* CeCoGeH (P4/nmm), (101) surface, 10.4 Å film: r²SCAN EA 4.03 eV
* (11-20)-oriented Cd4 Na1 P3 surface (R-3m), 10.8-Å-thick slab: TM EA 4.38 eV
* (100)-oriented Mg4 Mn1 S1 Te4 surface (I-4), 14.7-Å-thick slab: HISS EA 3.90 eV
* Rb2Te5 (C2/m), (001) surface, 5.1 Å film: r²SCAN+rVV10 EA 2.39 eV
* (010)-oriented F5 Rb2 Ti1 surface (Immm), 6.3-Å-thick slab: HSE EA 2.14 eV
* (110)-oriented Ga2 Ge1 Te1 surface (I-42d), 16.8-Å-thick slab: r²SCAN+rVV10 EA 4.02 eV
* S1 Sb2 Se2 (R3m), nanosheet, 3L: r²SCAN+D3(BJ) (remark: doubtful) EA 5.71 eV
* ordered HfS1.6Se0.4, nanosheet: GGA-PBEsol EA 5.15 eV